We ran DFT (r2SCAN) on the (101̄0) face of 1H-CaAlSi in P6̄m2 (top layer half a plane of Ca, then Al and, on the other side, top layer half a plane of Ca, then Si) and found that its mean surface energy is 1.10 J/m² and its mean tensile surface stress averaged over directions is 0.9 N/m.

When the (041) face of TlCuHfSe₃ in Cmcm (top layer half a plane of HfSe₂, then Se) is calculated with DFT (r2SCAN), the surface energy is 0.40 J/m2.